[DFT (LDA)] NiSnSb(010) surface (space group Pmn2₁, No. 31), 10.9 Å thick (remark: doubtful): density of states within about 0.2 eV of the Fermi level = 0.591 states/eV per atom
[DFT-PBEsol] NaAuO₂(100) surface (space group Cmcm, No. 63), 7.2 Å thick: electron affinity = 3.75 eV
[DFT-r2SCAN] HfS₂, As_S defect in a sheet, sublattice concentration 1/24: lattice constant a = 3.633 Å, height between the outermost atoms = 3.120 Å, mean distance from the doped site to its 3 nearest neighbours = 2.674 Å, change in area per atom = -0.322 %
[DFT-HSE06] ZrNb2C2, (100) film, about 10 Å thick (on the ordered crystal's own axes), with Si for the outermost C: work function = 4.56 eV
[DFT-PBEsol] Mg₄CuSe₅ (space group Immm, No. 71): density of states within about 0.4 eV of the Fermi level = 0.333 states/eV per atom
[DFT-r2SCAN] Y₂ZnAl (space group P4/mmm, No. 123), neutral V_Y defect, supercell of 32 atoms: density of states within about 0.4 eV of the Fermi level = 0.630 states/eV per atom
[DFT (LDA)] MnAsS₄, neutral S_As defect in a sheet, 36 atoms per supercell, pure elements as reference (remark: doubtful: it includes the strain energy of another functional's geometry): formation energy = 0.79 eV
[DFT-r2SCAN] MgBiO3 (space group R3), Pb substituting for Bi (site 1 of 2), 7.14% Pb: lattice constant a = 5.538 Å, lattice constant c = 14.22 Å, mean distance from the doped site to its 6 nearest neighbours = 2.383 Å, change in volume per atom = -0.124 %
[r²SCAN+SOC] PbBi₂Po₄ (space group R-3m, No. 166), neutral Pb_Bi defect, 28 atoms per supercell, pure elements as reference (remark: doubtful: it includes the strain energy of another functional's geometry): formation energy = -0.29 eV
[DFT (LDA)] Zn₃Al₂Te₆ (space group R3, No. 146), neutral V_Te defect (site 3 of 4), 33 atoms per supercell, pure elements as reference (remark: doubtful: it includes the strain energy of another functional's geometry): formation energy = 3.03 eV
[DFT-HSE06] WAl12 (space group Im-3), Sn substituting for Al, 1 in 24 (remark: doubtful): substitution energy = 0.54 eV
[DFT-PBEsol] Cd₄Zn₃S₆Se (space group R3m, No. 160), neutral V_Cd defect (site 2 of 4), 42 atoms per supercell, pure elements as reference: formation energy = 3.65 eV